Se substituting for Cl in Ag2ClF2 (space group Fddd) (1 in 6) was studied in PBEsol, where its density of states within about 0.4 eV of the Fermi level equals 0.495 states/eV per atom.
In replacing Al (next to 2 P and 2 Sb) in Ga₆Al₂P₇Sb (space group P1) (substituted fraction x = 1/4) was studied in HSE06, where its substitution energy equals 0.89 eV.